Compound  Symmetry  Case  Theory  Remark  Result
HF-covered buckled-dimer Si0.5Ge0.5(100)-p(2×2) (6.5 HF per nm², starting from the bare surface)  -  removal of one surface atom as GeF4(g), surface area of 1.23 nm² per cell  RPBE//r2SCAN+rVV10  not checked against measurements; a rebuilt layer, which a real surface needn't reach; an upper bound; one random arrangement of the alloy  removal energy (at the easiest site found, with any ligands taken from the surface) 5.91 eV
regular Si-N bond near the interface of nitrided SiO2 on the polar faces of 4H-SiC  -  0.3 Å into the amorphous SiO2 from interface 1, the Si face, (0001), of 4H-SiC against nitrided SiO2, total charge 0, reaction: Si-N + HF → Si-F + H-N  r2SCAN+rVV10  one path at one site in one model; an end point may not be fully relaxed; the path dips below its start; not checked against measurements  reaction energy (final less initial state) 0.41 eV
Ge-doped monoclinic Hf0.75Zr0.25O2 (P21/c) with 3.12% of cation sites substituted  -  fully relaxed Hf23Zr8GeO64 supercell, one special quasi-random structure  DFT-LDA  -  mean static permittivity (at fixed strain) 18.0; lowest principal static permittivity (at fixed strain) 14.9; middle principal static permittivity (at fixed strain) 18.6; highest principal static permittivity (at fixed strain) 20.7
fluorine-terminated (0001) surface of α-quartz SiO2 (9.7 F atoms per nm²)  -  etch step (*O)SiF3 + *Si-F → *O-*Si + SiF4(g) (SiF4 leaving, with a neighbour's F; once the site has reacted with 1 HF), simulation cell of 1.44 nm²  transition-state theory on HSE06-D3(BJ)//r2SCAN+rVV10 with a ωB97M-V cluster correction  r2SCAN+rVV10 missed its lab check on barriers  log10 of the rate constant of crossing the barrier in s⁻¹ (25 °C) -38.5; log10 of the rate constant of crossing the barrier in s⁻¹ (250 °C) -17.0; log10 of the rate constant of crossing the barrier in s⁻¹ (600 °C) -5.6
ZrSiO4  I41/amd  N on O's site, net spin 1 μB at charge +4 and 2 μB at charge +3  HSE  it has rearranged away from the named sites; the same atoms are lower as another defect; one charge is never the lowest (negative U)  mass-weighted displacement ΔQ between the charge states (+4/+3) 9.58 amu^½ Å; largest displacement of an atom between the charge states (+4/+3) 1.22 Å
bare bixbyite Y2O3(111)  -  ligand transfer O* + CF4 → O-CF3* + F*, which hands F to a top Y atom (originally bonded to 5 O), 1.94 nm² cell  r2SCAN+rVV10  the ligand ends on another atom  zero-point correction to the reaction energy (from the separated reactants to the product) 0.00 eV
amorphous mixed oxide of indium, gallium and zinc in the atomic proportions 2:3:1  -  H atom (of a hydroxyl; nearest O at 1.005 and 1.63 Å; its O has In at 2.19 Å (which has 6 O), In at 2.20 Å (6 O), In at 2.32 Å (5 O)) at interstitial H (charge +1; as a hydroxyl; nearest metals Ga at 2.6 Å, Zn at 2.6 Å, In at 2.7 Å, In at 2.7 Å and In at 2.7 Å)  HSE06 on r2SCAN geometries  such values missed their lab check, which had only other elements; a learned potential made the glass; the structure isn't a minimum in HSE06; includes a lasting rearrangement of the glass  quadrupole coupling C_Q of ²H 0.179 MHz; field-gradient asymmetry η 0.06
the sublimation 1/2 Ti2(iPr-amd)2Cl6(s) → TiC8Cl3H17N2(g)  -  molecular crystal, space group P21/c, 2 formula units per primitive cell  r2SCAN-D4//rev-vdW-DF2  the same calculation in rev-vdW-DF2 missed its lab check on differences between like compounds  static sublimation energy (no vibrations) 107.8 kJ/mol; sublimation enthalpy at 298 K 103.7 kJ/mol
luzonite Ga3AlAs4  P-43m  Br on As's site, an ordered alloy  r2SCAN with HSE06 band edges  a further charge may be stable  highest stable charge 2 e; lowest stable charge 0.00 e
H2O + Cl → HCl + OH reaction with all species adsorbed on Rh(100)  -  -  rev-vdW-DF2  this method missed its lab check; only an estimate, as no saddle converged; a reactant or product has no intact minimum  activation barrier from the separately adsorbed reactants 1.75 eV
monoclinic hafnium oxide  P21/c  Si–Y defect pair (SiHf–YHf), charge 0, spin 1/2, about C1 symmetry, nucleus: Hf with 7 O at 2.05 to 2.23 Å, 2.16 Å from the atom with the most spin  HSE  a lower, rearranged state exists  net spin on the atom (in its Voronoi cell) -0.005 electrons; net d spin on the atom (in its PAW sphere) -0.004 electrons
GaP (gallium phosphide)  -  Si–vacancy defect pair (SiGa–VGa), charge -1, spin 1/2, about C1 symmetry, nucleus: P with 4 Ga at 2.36 to 2.38 Å, 3.84 Å from the atom with the most spin, the higher in isotropic coupling's size of 2 such  PBEsol on HSE06 geometries  the isotropic part lacks core polarization; in a test radical the isotropic part was over 25% off the all-electron value  isotropic ³¹P hyperfine coupling a 32.3 MHz; axial ³¹P hyperfine coupling b (A∥ = a + 2b) 14.4 MHz
Pt monomer at an A step (square microfacet) on Hf(0001)  -  -  RPBE  the same calculation in r2SCAN+rVV10 missed its lab check on barriers; the program warned about an electronic state; the slab's magnetism may be an artefact  hopping barrier along the step's foot 0.668 eV
amorphous mixed oxide of indium, gallium and zinc in the atomic proportions 1:3:6  -  O atom (bonded to 3 In and 1 Zn; 3.78 Å from the defect) at an O vacancy holding one H (charge -1; as H on metal; the missing O was bonded to 1 Ga and 3 Zn; nearest metals Zn at 1.5 Å, Ga at 1.7 Å, Zn at 2.0 Å, Zn at 2.3 Å and Ga at 3.4 Å)  r²SCAN  not checked against measurements; a learned potential made the glass; metals trap two of the electrons, and in HSE06 such forms are almost never as stable as charge +1; without the cell's charged background, about 0.2 eV higher per unit of positive charge; with the core hole its sign may differ  initial-state O 1s binding-energy shift (relative to its element's mean in the defect-free film) -0.30 eV; initial-state O 1s binding-energy shift (relative to the same atom without the defect) -0.15 eV
initially bare (110) surface of rutile GeO2 after exchanging 3.7 oxygen atoms per square nanometer for 2 bromine atoms apiece  -  surface area of 1.07 nm² per cell  HSE06//r2SCAN+rVV10  a rebuilt layer, which a real surface needn't reach; sensitive to the slab's thickness; this coverage is unstable against its neighbours, or a lower structure was missed  highest occupied level of the slab's upper half (relative to vacuum) -7.73 eV; lowest unoccupied level of the slab's upper half (relative to vacuum) -4.97 eV
gaseous GaCl2(NiPr2)  -  name: dichloro(diisopropylamido)gallium  r2SCAN-D4//ωB97X-D3(BJ)  this method's mean absolute error is over its lab check's limit  vertical ionization energy 8.14 eV
NiAl3  Pnma  cementite-type structure, axes c < a < b, in shear on (110) along [001], other stresses relaxed  RPBE  the same calculation in r2SCAN missed its lab check; the crystal gives way abruptly  ideal shear strength (first peak of the true stress) 6.93 GPa
RhSi  Pnma  dissolved Co, rich limits set by the pure elements or spontaneous vacancies, ignoring other compounds  PBEsol on r2SCAN geometries  not checked against measurements  equilibrium activation energy of diffusion as an interstitial, from its most stable site (Rh-rich) 2.74 eV; equilibrium activation energy of diffusion as an interstitial, from its most stable site (Si-rich) 4.51 eV
bare GaN(10-10) following fluorine adsorption, 6.1 × 10¹⁴ cm⁻² F added  -  surface area of 0.99 nm² per cell  r2SCAN+rVV10  a rebuilt layer, which a real surface needn't reach  mean Bader charge before the modification (lifted surface Ga bonded to 1 F of the added atoms) 1.55 e; mean Bader charge after the modification (lifted surface Ga bonded to 1 F of the added atoms) 0.76 e
reaction AlH3(N(CH3)3)* → AlH3* + N(CH3)3* on Al-terminated Al3Ti(110) precovered with 17.9 Ti per nm²  -  in-plane cell area 1.4 nm²  harmonic transition-state theory on rev-vdW-DF2  this method missed its lab check on clean surfaces' barriers; the surface itself rearranges; the program warned about an electronic state; may be too fast, as any rise to the separated fragments isn't counted; further bonds break past the saddle  log10 of the reaction probability per collision from the gas (300 °C) 0.0
Ru2Si  Pnma  freestanding [001]-oriented nanowire, 0.58 nm in diameter,, 15-atom Ru10Si5 repeat unit  r²SCAN  partly reconstructed from the ideal cut; magnetic here, unlike the bulk, perhaps spuriously  mean change in bond length on relaxing from the ideal cut -2.9 %; largest distance between nuclei across the wire 4.7 Å
pristine Co(0001)  -  surface Co atom (bonded to 9 Co, and to O of the adsorbate; 0.1 Å above the adsorbate-free surface's top heavy atom) beside intact adsorbed H2O, θ = 1.19 nm⁻²  r2SCAN ΔSCF on r2SCAN+rVV10 geometries  about the mean of a spin-split line  core-level Co 2p3/2 binding-energy shift (relative to the substrate's own line) -0.11 eV; initial-state part of the Co 2p3/2 shift (relative to the substrate's own line) -0.17 eV; final-state (screening) part of the Co 2p3/2 shift (relative to the substrate's own line) 0.06 eV
single-layer SnS-type PbGeSe2 with upper Ge/Se and lower Pb/Se atoms  -  polar input structure, geometry optimized  r²SCAN  not checked against measurements  lattice constant along the armchair axis 4.564 Å; lattice constant along the zigzag axis 4.090 Å; thickness between its outer atomic planes 2.74 Å; polar displacement of the metals along the armchair axis 0.422 Å; in-plane 2D polarization 324 pC/m; electrostatic potential step (vacuum above minus below) -1.107 V
Si–Si oxidation reaction between the ClO⁻ anion and the Si(SiH3)(OH)2–SiH3 molecular cluster model of silicon in water  -  microsolvated by 3 additional H2O, etchant at 1 M, multistep oxidative route, not the lowest identified  ωB97M-V/SMD//B3LYP-D4  this method missed its lab check; only the oxidant's O transfer was searched, and its Cl transfer may be much faster  Gibbs energy barrier at 25 °C (largest rise from the reactants or any minimum reached first) 41.6 kJ/mol